Simulation summary

Y2PdAg in P4/mmm by r2SCAN meta-GGA => length of lattice vector a 3.547 Å, lattice constant c 7.191 Å, theoretical density 7.198 g cm⁻³, mean nearest-neighbour distance 3.059 Å, distance from silver to the closest atom in its first coordination shell 3.142 Å, longest Ag–neighbour distance in the first coordination sphere 3.596 Å
SrCa3Ga2 in P4mm by HSE06 hybrid DFT => formation energy -0.28 eV/atom
SnPb3CGe3 in P3m1 by r2SCAN meta-GGA => minimum optical phonon frequency ω_min at the Γ point (imaginary modes negative) 25.15 cm^-1
B4 Mn1 W1 in Immm, orthorhombic by GGA-PBEsol => mean density of states in a window of roughly ±0.4 eV centred on EF 0.479 states/eV per atom, spin polarisation near the Fermi level 15.67 %, highest zone-center phonon frequency of the computed cell 876.0 cm^-1, highest spin moment of any atom 2.531 Bohr magnetons
Mg4 S2 Se3 Zn1 in Imm2, orthorhombic, -0.75% (001) biaxial strain by r²SCAN+D4 => elastic strain energy 0.470 meV per atom, mean in-plane stress (negative in compression) -0.425 GPa
Cl4 Rb3 Tl1 in I4/mmm, tetragonal, +3% (100) biaxial strain by rev-vdW-DF2 => elastic strain energy 8.448 meV per atom, mean in-plane stress (negative in compression) 1.164 GPa
Cd5 O6 Sr1 in C2/m, monoclinic by MACE-MPA-0+D3(BJ) (machine-learned potential) => Debye temperature from elastic constants 335.4 K
Ga1 Mg1 Zn1 in P6₃/mmc, hexagonal by PET-OMat-S (machine-learned potential) => B0 49 GPa
Cd1 S3 Se1 Zn3 in R3m, rhombohedral by Stillinger-Weber (force field) => atomic volume 21.8 Å³ per atom
Zr2Co in I4/mmm by HSE06 hybrid DFT (remark: without LO-TO splitting) => top zone-centre optical mode 222 cm^-1
Nb1 Te2 in R3m, rhombohedral by r2SCAN meta-GGA => mean density of states in a window of roughly ±0.2 eV centred on EF 0.927 states/eV per atom, average vF 2.609 10⁵ m/s
Bi1 S1 Sb1 Se1 Te1 in Cm, monoclinic by optB86b-vdW => calculated bandgap energy 0.33 eV
VMoSi3Ge in Cm, +4.5% biaxial strain in the (100) plane by DFT-LDA => atomic volume 14.0 Å³ per atom
Li1 Os1 Si1 Ta1 in F4̄3m, cubic by PET-OMat-S+D3(BJ) (machine-learned potential) => atomic volume 13.6 Å³ per atom
O4 W1 Y1 in Cmmm, orthorhombic by r2SCAN meta-GGA => formation energy -2.82 eV/atom
LiBeSb in P4/nmm by PET-MAD-S 1.6 (machine-learned potential) => Hill shear modulus 34.03 GPa, VRH Young's modulus 83.68 GPa, C11 101.5 GPa, C12 27.65 GPa, C13 27.07 GPa, C33 97.88 GPa